Computed values

- a Si dangling bond (backed by three C) with N in place of the Si near the interface of nitrided SiO2 on the polar faces of 4H-SiC, 0.7 Å into the 4H-SiC from interface 1, the Si face, (0001), of 4H-SiC against nitrided SiO2: TASK (remark: one site in one model; the same calculation in HSE06 missed its lab check) +1/0 CTL referenced to the 4H-SiC VBM 0.51 eV, 0/-1 CTL referenced to the 4H-SiC VBM 2.55 eV, -1/-2 CTL referenced to the 4H-SiC VBM 2.95 eV